DFT results

Q: What does r2SCAN-D4/SMD//B3LYP-D4 give for the aqueous cleavage of the Zn-O bond of Zn(OH)(H2O)2-OZn(OH)(H2O)2 (a cluster model of an oxide of In, Ga, Zn or Sn, such as IGZO or ITO) by oxalic acid (pathway with the entering group first bound to the metal, at 1 M etchant with 3 more explicit waters) (remark: this method missed its lab check; includes the metal's uptake of water; the metal may hold too few waters; forms with a further bridge, which can be much lower, were left out)?
A: The G(reactant complex) − G(separated reactants) at 25 °C is -82.2 kJ/mol, the G(TS1) − G(separated reactants) for Zn–O formation at 25 °C is -69.6 kJ/mol, the free-energy difference at 25 °C (first intermediate, with the bond intact and a non-water entering group attached to the metal, minus separated reactants) is -89.6 kJ/mol, the ΔG(separated reactants → transition state 2) for forming the Zn–O bond at 25 °C is -77.2 kJ/mol, the free energy of intermediate 2, with the bond unbroken and a new non-aqua ligand on the metal centre, relative to the isolated reactants at 25 °C is -103.4 kJ/mol and the ΔG(TS3, Zn–O cleavage) vs. separated reactants at 25 °C is -80.1 kJ/mol.